DFT results

MGGAC run on N2OZr2 (Immm), vanadium dopant on a zirconium site, (100) biaxial strain ε∥ = +3% (ordered-cell indexing), 25% V finished: net spin magnetic moment per cell = 1.002 μB, largest single-site spin moment (m_max) = 1.004 μB
DFT (PBEsol) run on hafnium titanium tin sulfide HfTiSnS6 (P3m1), neutral vacant hafnium site, 36-atom simulation cell (remark: doubtful: the moment doesn't fit the electron count, so bands are partly filled on this k-mesh) finished: net spin magnetic moment per cell = 0.668 μB, largest single-site spin moment (m_max) = 0.185 μB